DFT results

## AlMe2Cl adsorbed on bare monoclinic HfO2(001), molecular adsorbate, areal density 0.95 nm⁻²
RPA+rSE@PBEsol//r2SCAN+rVV10 results
remark: not checked against measurements; counts from the monomer, though the vapour can be largely dimers; the surface is metastable, as it has a lower form; a bond of the surface opens
adsorption energy (negative if bound): -3.22 eV

## benzaldehyde adsorbed on amorphous SiO2 with 4.1 OH per nm², coverage 0.69 per nm², intact
HSE06-D3//r2SCAN+rVV10 results
remark: the same calculation in r2SCAN+rVV10 missed its lab check; one small patch, and a learned potential made the glass; the surface is metastable, as it has a lower form; at best metastable, as a reacted form is lower in r2SCAN+rVV10
adsorption energy (negative if bound): -1.42 eV

## SiCl4 adsorbed on chlorinated α-Al2O3(0001), with 5.1 terminal Cl and 5.1 bridging OH per nm², molecular adsorbate, areal density 0.73 nm⁻²
ωB97M-V//r2SCAN+rVV10 results
remark: not checked against measurements
adsorption energy (negative if bound): -0.26 eV

## CH2CNH on Rh(111)
optB88-vdW//rev-vdW-DF2 results
remark: the same calculation in rev-vdW-DF2 missed its lab check
adsorption energy (negative if bound): -2.27 eV
formation energy (against CH4(g), NH3(g) and H2(g)): 1.96 eV

## SiF4 on clean Co(0001), molecular adsorbate, areal density 1.19 nm⁻²
rev-vdW-DF2 results
remark: the same calculation in r2SCAN+rVV10 missed its lab check
adsorption energy (negative if bound): -0.20 eV

## BuOH adsorbed on Ru(0001), with a quarter layer of O in hcp hollows (2×2), molecular adsorbate, areal density 0.99 nm⁻²
vdW-DF2 results
remark: not checked against measurements
adsorption energy (negative if bound): -1.01 eV

## AlMeCl2 adsorbed on a free monolayer of MoS2, molecular adsorbate, areal density 0.72 nm⁻²
r2SCAN+rVV10 results
remark: not checked against measurements; counts from the monomer, though the vapour can be largely dimers
adsorption energy (negative if bound): -0.64 eV

## SiHMe3 adsorbed on Si(100)-(2×1), with one OH and one H on each dimer, and every OH on the same side of the row, molecular adsorbate, areal density 0.85 nm⁻²
ωB97M-V//r2SCAN+rVV10 results
remark: not checked against measurements
adsorption energy (negative if bound): -0.41 eV

## C2H6 on Ir(211)
RPBE//rev-vdW-DF2 results
remark: the same calculation in rev-vdW-DF2 missed its lab check
adsorption energy (negative if bound): 0.18 eV
formation energy (against CH4(g) and H2(g)): 1.01 eV

## EtSH adsorbed on Si0.5Ge0.5(100), with OH on each dimer's Si and H on its Ge, on alternate sides of the row, molecular adsorbate, areal density 0.82 nm⁻²
rev-vdW-DF2//r2SCAN+rVV10 results
remark: not checked against measurements; one random arrangement of the alloy
adsorption energy (negative if bound): -0.55 eV

## cyclo[C(CH2CH3)(SiH3)CHCHCHCH] adsorbate on the Si-terminated IrSi(011) facet (axes b < a < c)
r2SCAN+rVV10//rev-vdW-DF2 results
remark: the same calculation in rev-vdW-DF2 missed its lab check
adsorption energy (negative if bound): -2.11 eV
formation energy (against CH4(g), SiH4(g) and H2(g)): 6.06 eV

## SF6 adsorbed on a bare anatase TiO2(101) slab, molecular adsorbate, areal density 0.86 nm⁻²
HSE06-D3//r2SCAN+rVV10 results
remark: not checked against measurements
adsorption energy (negative if bound): -0.33 eV